Calculated properties

formula; system; theory; remark; reaction energy (electronic) [eV]; free energy change of the reaction at 200 °C, 1 bar of each gas [eV]; free energy change of the reaction at 300 °C, 1 bar of each gas [eV]; free energy change of the reaction at 400 °C, 1 bar of each gas [eV]
reaction Pt(CH3)2(cod)(g) + 25/4 O2(g) → Pt(s) + 10 CO(g) + 13/2 H2(g) + 5/2 H2O(g); cod: 1,5-cyclooctadiene; r²SCAN+rVV10//rev-vdW-DF2; this method missed its lab check, putting depositions too far uphill; -11.38; -21.25; -22.97; -24.69
reaction 2 AlH3(N(CH3)3)(g) + NiCp(NO)(g) → NiAl(s) + AlCp(g) + 2 N(CH3)3(g) + 1/2 H2(g) + NH3(g) + H2O(g); -; rev-vdW-DF2; this method missed its lab check, putting depositions too far uphill; -3.74; -5.05; -5.39; -5.72
the reaction 3/4 Pt(s) + H2O2(g) → 1/4 Pt3O4(s) + H2O(g); -; optB88-vdW//rev-vdW-DF2; not checked against measurements; -2.08; -1.97; -1.94; -1.92
the reaction TiI4(g) + 2 SiHCl3(g) + 2 H2(g) → TiSi(s) + SiCl4(g) + 2 HCl(g) + 4 HI(g); -; optB88-vdW//rev-vdW-DF2; this method missed its lab check, putting depositions too far uphill; 4.89; 3.56; 3.31; 3.07